Calculated properties

| Formula | Case | Theory | Remark | Log10 of the uptake rate on Pt(111) over that on HfO2 (150 °C) | Log10 of the uptake rate on Pt(111) over that on HfO2 (250 °C) | Log10 of the uptake rate on Pt(111) over that on HfO2 (350 °C) |
|---|---|---|---|---|---|---|
| pristine Pt(111) compared to a-HfO₂ with a surface OH density of 6.7 per nm² | initial uptake of tetrakis(dimethylamido)hafnium after the inhibitor bis(dimethylamino)dimethylsilane (100 Pa; a layer with a one-molecule gap in each cell wherever it stays), precursor gas at 10 Pa | transition-state theory on r²SCAN+rVV10 (no better than guessing on published processes) | this method missed its lab check on sticking probabilities; first steps on ideal surfaces, not a film's selectivity; one patch of a glass that a learned potential made; this approach missed its lab check on selectivity; uptake on HfO2 may be too high; uptake on Pt(111) may be too high | 0.0 | 0.0 | 0.0 |